Calculated properties

We ran r2SCAN+D3(BJ)-ATM on SrVAlS4 in #125 and found that its atomic volume is 23.7 Å3/atom.
We ran MACE-MPA-0 (machine-learned potential) on Ba2GeO2S2 in #11 and found that its atomic volume is 23.5 Å3/atom.
We ran PET-OMat-S (machine-learned potential) on CoNi2In3 in #164 and found that its atomic volume is 15.5 Å3/atom.
When Pd3Ni3Ag2AuSn6 in #146 is calculated with PBEsol, the atomic volume is 17.7 Å3/atom.